{"compound": "TaN", "space_group": "P-62m", "system": "dissolved La, rich limits set by the pure elements or spontaneous vacancies, ignoring other compounds", "method": "RPBE on r2SCAN geometries", "remark": "the same calculation in r2SCAN missed its lab check; may not be converged with the cell's size; this route is in doubt", "equilibrium activation energy of diffusion by Ta vacancies, from its most stable site (Ta-rich) [eV]": 6.49, "equilibrium activation energy of diffusion by Ta vacancies, from its most stable site (N-rich) [eV]": 4.52}